gas-phase ligand exchange between NbF5 and TiCl4 to form NbClF4 and TiCl3F | collision-limit rate theory on ωB97M-V//ωB97X-D3(BJ) (remark: not checked against measurements; no saddle was found, and the real rate may be far lower; one step's saddle wasn't found in DFT) | log10 of an upper bound on the high-pressure-limit rate coefficient in cm³ molecule⁻¹ s⁻¹ at 100 °C -9.8 | log10 of an upper bound on the high-pressure-limit rate coefficient in cm³ molecule⁻¹ s⁻¹ at 200 °C -9.7 | log10 of an upper bound on the high-pressure-limit rate coefficient in cm³ molecule⁻¹ s⁻¹ at 300 °C -9.6 | log10 of an upper bound on the high-pressure-limit rate coefficient in cm³ molecule⁻¹ s⁻¹ at 400 °C -9.6
reaction ZrF4(g) + SiH3N(CH3)2(g) → Zr(N(CH3)2)F3(g) + SiH3F(g) (ligand exchange) | collision-limit rate theory on ωB97M-V//ωB97X-D3(BJ) (remark: not checked against measurements; no saddle was found, and the real rate may be far lower; a second search found a slower path, over a saddle) | log10 of an upper bound on the high-pressure-limit rate coefficient in cm³ molecule⁻¹ s⁻¹ at 100 °C -12.6 | log10 of an upper bound on the high-pressure-limit rate coefficient in cm³ molecule⁻¹ s⁻¹ at 200 °C -11.9 | log10 of an upper bound on the high-pressure-limit rate coefficient in cm³ molecule⁻¹ s⁻¹ at 300 °C -11.4 | log10 of an upper bound on the high-pressure-limit rate coefficient in cm³ molecule⁻¹ s⁻¹ at 400 °C -11.1